With DD-PBE0 on HSE06 geometries, we obtain for the La–Zr complex (La$_{Hf}$–Zr$_{Hf}$) in m-hafnia (charge +1, spin 1, about C1 symmetry, nucleus: O with 2 Hf at 2.05 to 2.11 Å, 1 O at 2.10 Å and 1 La at 2.34 Å, 3.36 Å from the atom with the most spin) an isotropic ¹⁷O hyperfine coupling a of -26.7 MHz, an axial ¹⁷O hyperfine coupling b (A∥ = a + 2b) of -40.3 MHz, a quadrupole coupling eQVzz/h of ¹⁷O of -8.08 MHz and a net spin on the atom (in its Voronoi cell) of 0.486 electrons.
Calculations on diffusion of the pair of substitutional S and a vacancy on Si sites along the coincidence interface of Si-terminated CoSi2(111) with Ta-terminated WC-type TaN(0001) (7:12 coincidence cell, rotation angle 10.9°, TaN strained by -2.2% and -2.2%) with RPBE (remark: the same calculation in r2SCAN missed its lab check; an idealized interface) yield a migration barrier (along [-101]) of 2.47 eV, a migration barrier (along [1-21]) of 2.47 eV, a migration barrier in the easiest direction minus the bulk's of 0.74 eV and a migration barrier in the easiest direction minus the bulk's, plus the segregation energy of -0.84 eV.
Calculations on O on P's site at the P core of the 30° Shockley partial in GaP (F-43m) (Burgers vector 1/6⟨112⟩, line along ⟨110⟩, glide plane (111), core structure: glide set, with its core atoms paired along the line, one defect per 15.4 Å of line) with HSE06 on r2SCAN geometries (remark: not checked against measurements; includes the potential of a charged line, which depends on the cell) yield a transition level above the bulk valence band (+1/-1, at the core) of 0.40 eV.
Calculations on an ordered monolayer of the carboxylic acid C11H5F17O2 (R-COOH → RCOO* + ½ H2, R = 1H,1H,2H,2H-perfluorodecyl) on Co(0001) (clean surface) (2.72 molecules/nm², 1 per cell) with rev-vdW-DF2 (remark: not checked against measurements; uncertain by about 0.2 μB) yield a change in the ferromagnetic slab's spin moment on coating of -0.1 μB per molecule.
Calculations on the oxygen vacancy (V_O) close to the interface of ZnO(11$\bar{2}$0) with amorphous Al$_{2}$O$_{3}$ (depth 2.3 Å in ZnO from interface 1, 4 Zn nearest neighbours) with HISS (remark: one site in one model; a metastable level in HSE06; the same calculation in HSE06 missed its lab check) yield a transition level above valence band of ZnO (+2/+1) of 3.10 eV and a transition level above valence band of ZnO (+1/0) of 2.61 eV.
Calculations on a non-defective In-O bond near the Al$_{2}$O$_{3}$-on-In$_{0.5}$Ga$_{0.5}$As(001) interface (cation-terminated) (0.5 Å into the amorphous Al2O3 from interface 1, the upper cation-terminated (001) face of In0.5Ga0.5As against Al2O3, total charge 0, reaction: among the atoms of In-O + H2, a step that breaks As-In, As-In, Ga-O, In-O and H-H and forms In-O, In-O, Ga-H and O-H) with RPBE (remark: one path at one site in one model; not checked against measurements) yield an energy of the initial state relative to the neutral site alone and H2 in the gas of 0.85 eV.
With DFT-HSE06, we obtain for O on N's site near the interface of Si3N4 on the polar faces of GaN (6.0 Å into the GaN from interface 2, the N face, (000-1), of GaN against Si3N4) (remark: one site in one model; shallow levels aren't counted) a stable charge across the gap of GaN of 1 e.
With collision-limit rate theory on CCSD(T)//ωB97X-D3(BJ), we obtain for the gas-phase formation of Ti(CH$_{3}$O)$_{4}$ and HI from Ti(CH$_{3}$O)$_{3}$I and CH$_{3}$OH by protonolysis (remark: the same calculation in ωB97M-V missed its lab check on rates; no saddle was found, and the real rate may be far lower; a second search found a slower path, over a saddle) a log10 of an upper bound on the rate constant in cm³ molecule⁻¹ s⁻¹ (100 °C, high-pressure limit) of -14.3, a log10 of an upper bound on the rate constant in cm³ molecule⁻¹ s⁻¹ (200 °C, high-pressure limit) of -13.4, a log10 of an upper bound on the rate constant in cm³ molecule⁻¹ s⁻¹ (300 °C, high-pressure limit) of -12.9 and a log10 of an upper bound on the rate constant in cm³ molecule⁻¹ s⁻¹ (400 °C, high-pressure limit) of -12.5.
With r2SCAN+rVV10, we obtain for the reaction Al-O + H2 → Al-H + H-O of one molecule with one Al-O bond in amorphous LaAlO3 (at one 1.71 Å bond picked for a low product, with the attacked Al bonded to 4 O, and the leaving O to 1 Al and 2 La at angles of 128° and 130° to the bond, before the molecule comes) (remark: a learned potential made the glass) a Bader charge of the attacked Al of 2.46 e and a Bader charge of the leaving O of -1.54 e.
With r2SCAN+rVV10, we obtain for initially bare ZrN(100), after adsorbing 28.6 H per nm² (0.84 nm² cell) (remark: a rebuilt layer, which a real surface needn't reach) a work function of 3.56 eV and a change in work function from the unmodified surface of 1.27 eV.
With RPBE//r2SCAN+rVV10, we obtain for the reaction AlMe2(OiPr) → AlMe(OiPr)* + Me* (dissociative adsorption) on bare monoclinic ZrO2(-111) (1.33 nm² cell) (remark: not checked against measurements) an adsorption energy before reaction (negative if bound) of -1.34 eV, a reaction energy (from the separated reactants to the product) of -0.79 eV and a reaction energy (from the separated reactants to the product, at the best site found) of -0.75 eV.
Calculations on the second transition state in the aqueous cleavage of the Ge-Ge bond of Ge(OH)2-Ge on an edge of a ten-atom cage cut from germanium and capped with H, as on a (100) face (a cluster model of germanium) by OH⁻ (3 further explicit waters, etchant at 1 mol/L, associative path; at this point: Ge-Ge breaks) with B3LYP-D4/C-PCM yield a Ge-Ge distance (bond to the leaving group) of 3.154 Å and a magnitude of the imaginary frequency of 62 cm-1.
With HISS, we obtain for V_O+F near the SiO$_{2}$/Si$_{0.75}$Ge$_{0.25}$(001) interface, with the Si$_{0.75}$Ge$_{0.25}$ strained to Si (in the Si$_{0.75}$Ge$_{0.25}$, 0.3 Å away from interface 1) (remark: one site in one model; not checked against measurements) a passivation reaction energy (negative if exothermic) exchanging atoms with F2 molecules (Fermi level at mid-gap of Si0.75Ge0.25) of -4.03 eV and a passivation reaction energy (negative if exothermic) from HF, releasing 1/2 H2 (Fermi level at mid-gap of Si0.75Ge0.25) of -0.99 eV.
With B2GP-PLYP-D3(BJ)//ωB97X-D3(BJ), we obtain for the gas-phase dissociation Ti(NMe2)3(OSiH3) → Ti(NMe2)2(OSiH3) + NMe2 (remark: not checked against measurements) a bond dissociation energy at 0 K of 3.57 eV.
Calculations on Cl loss from SiCl$_{4}$* to give SiCl$_{3}$* and Cl* on the Si-terminated (110) facet of Mo$_{3}$Si already carrying 8.9 C adatoms per nm² (cell cross-section 1.35 nm^2) with rev-vdW-DF2 (remark: this method missed its lab check on clean surfaces' barriers; the surface itself rearranges; an adsorbed state may be short-lived; may include a further rebuilding of the surface; a lower path may have been missed) yield a reverse activation barrier from the separately adsorbed products of 1.72 eV.
With B3LYP-D4/C-PCM, we obtain for the first transition state in the aqueous cleavage of the Si-C bond of SiF3-CH2NH2 (a cluster model of a low-k film, as made or after a plasma) by acid hydrolysis with H3O⁺ (3 further explicit waters, etchant at 1 mol/L, associative path; at this point: 2 Si-O bonds form) a Si-C distance (bond to the leaving group) of 1.893 Å and a magnitude of the imaginary frequency of 92 cm-1.